First-principles data

CdSn2As2 [R-3m] / r2SCAN+rVV10 / rigidity modulus: 27 GPa / tensile modulus: 69 GPa
Ga4ZrO8 [C2/m] / HSE06 (on a learned potential's structures, which DFT didn't relax again where its forces were small, with any size correction from that potential's own relaxations, and in HSE06's lattice) / E_m (Cu_i, lowest-barrier path, HSE06): 0.146 eV
Pb2ScSbO6 [Imm2] / HSE06 / magnetization M: 0.00 Bohr magnetons per atom
Ag2MgGeTe4 [I-4] / r²SCAN / average volume per atom: 31.9 Å3/atom
HfTaGe [I4/mmm] / r²SCAN / mass density: 13.12 g cm⁻³ / energy above the lowest-energy combination of other phases: 9 meV atom⁻¹ / cohesive energy of the solid: 6.70 eV per atom / N(E_F): 0.38 per eV per atom
TiFeGe [P-62m] / r²SCAN / average volume per atom: 14.1 Å3/atom
Ti5Al2C3 [R-3m], interstitial Se / r²SCAN (remark: with one Al atom pushed out of its site, with the framework broken) / binding energy E_b of one inserted Se atom: 0.04 eV
SnSb2Te3 [P3m1] / HSE06 / calculated VBM–CBM gap: 0.00 eV
Mg2VN3 [Cmc21] / HSE06 / HSE06 Fermi surface complexity factor for electrons: 1.2 / m_e* (HSE06, lightest direction): 0.63 m₀ / largest principal electron effective mass (HSE06): 3.26 m₀ / minimum vertical separation between the two lowest conduction bands near the CBM (HSE06): 0.18 eV / assured electron Fermi-surface complexity factor N_v*K* at the HSE06 level: 1.2 / assured HSE06 electron DOS effective mass: 1.46 m₀
Hg11Tl [P6/mmm] / r2SCAN+rVV10 / mass density: 13.30 g cm⁻³ / energy above the lowest-energy combination of other phases: 15 meV atom⁻¹ / cohesive energy of the solid: 0.88 eV per atom / N(E_F): 0.25 per eV per atom
(11-2)-oriented NbWO5 surface [C2/c], terminated at a different atomic plane / r²SCAN / vacuum work function: 4.91 eV
(301)-oriented Ti2ReB2 surface [P4/mbm] / r²SCAN / surface energy per unit area: 3.64 J/m²
(301)-oriented RePt8 surface [I4/mmm] / r²SCAN / vacuum work function: 5.62 eV
alumotantite (aluminum tantalate), (010) face, slab: large / the study of adsorption in HSE06 (starting from r2SCAN's structures) / OH adsorption energy (HSE06): 1.76 eV
ErMoO4Cl [C2/m] / r²SCAN / ΔE_f: -2.75 eV per atom
(001)-oriented MgZr2Cu surface [P4/mmm] / r²SCAN / surface energy per unit area: 1.18 J/m²
Cu2GaAlS4 [I-4] / r²SCAN / ΔE_f: -0.84 eV per atom
Dy2MgTiO6 [P21/c] / r²SCAN (remark: 4f moments left out) / magnetization M: 0.00 Bohr magnetons per atom
Ta3MoS8 [Cm], (100) surface / r2SCAN+rVV10 / surface energy per unit area: 0.20 J/m²
Ag2GaAlTe4 [I-4] / r2SCAN+rVV10 / magnetization M: 0.00 Bohr magnetons per atom
Pb24MgSn8Te32 [Cm], spin-restricted / r2SCAN+rVV10 / mass density: 7.60 g cm⁻³ / cohesive energy of the solid: 3.25 eV per atom
SbTeSe4 [P-1] / r2SCAN+rVV10 / bulk modulus B: 19 GPa
BaLa3Sc4O11(OH) [Pm] / HSE06 / average volume per atom: 13.0 Å3/atom
AgCdAlTe3 [C2221] / r²SCAN / magnetization M: 0.00 Bohr magnetons per atom
Be2Sn2AsP3 [C2] / a fit to the RPA's screening (on r2SCAN's bands) / inverse screening length μ: 1.24 Å⁻¹
(100)-oriented Cs2PtAs2 surface [Cmcm] / r²SCAN / surface energy per unit area: 0.32 J/m²
ErZrN2 [R-3m] / r²SCAN / bulk modulus B: 226 GPa
Pr3ScCo8As8 [P4/mmm] / r²SCAN / rigidity modulus: 59 GPa / tensile modulus: 150 GPa
MgV4O8 [P-1] / r2SCAN+U (remark: the magnetic order is undecided) / maximum on-site magnetic moment: 1.41 μ_B / saturation magnetic polarisation J_s: 0.00 T / E(lowest non-FM order) − E(FM): 0.0 meV per magnetic atom
As2Te2Se [R-3m] / optB86b-vdW / magnetization M: 0.00 Bohr magnetons per atom
(001)-oriented Cu2MgSiSe4 surface [I-42m] / r²SCAN / surface energy per unit area: 0.33 J/m²
chalcopyrite GaAlAs2 / r2SCAN+rVV10 / magnetization M: 0.00 Bohr magnetons per atom